Simulation summary

Crystal & Symmetry & System & Theory & Result \\
\hline
WReSeS$_{3}$ & - & two-dimensional structure, +2% uniaxial strain along a shortest lattice vector & DFT (LDA) & density of states within about 0.2 eV of the Fermi energy 0.572 states/eV per atom \\
V$_{6}$CoPd & Pm-3, no. 200 & - & DFT (r2SCAN) & mean atomic volume 13.0 Å³/atom \\